Simulation summary

- LiMg5TaO8 in Immm, orthorhombic: DFT (r2SCAN) net moment 0.00 μB per atom